Simulation summary

Al2Ga3InAs6 (space group P3m1); r2SCAN; density: 4.827 g/cm³; mean distance to the nearest neighbour: 2.473 Å; lattice constant a: 4.048 Å; lattice constant c: 20.05 Å; mean distance from the As site to its 4 nearest neighbours: 2.489 Å
AgMgSr (space group P4/nmm); r²SCAN+SOC; volume: 29 Å³ per atom
B2PAs (space group P-4m2), at a pressure of 16 GPa; HSE06; computed band gap: 1.7 eV
InGeSb (space group R-3m); PBEsol (remark: without LO-TO splitting); highest zone-center phonon frequency: 219 cm⁻¹